HfO2 (hafnium oxide) (Pca2_1), complex of a fluorine dopant on an oxygen site and an yttrium dopant on a hafnium site, charge -1, spin 1/2, on the O site with 3 Hf at a mean 2.10 Å, about C1 symmetry, nucleus: F with 2 Hf at 2.16 to 2.20 Å and 1 Y at 2.36 Å, part of the defect, 2.16 Å from the atom with the most spin
functional: r2SCAN on HSE06 geometries
remark: this charge is never the stable one; the electron may be partly the host's own; in a test radical the isotropic part was over 25% off the all-electron value
isotropic ¹⁹F hyperfine coupling constant: 0.94 MHz
axial component b of the fluorine-19 hyperfine interaction (A∥ = a_iso + 2b): 3.42 MHz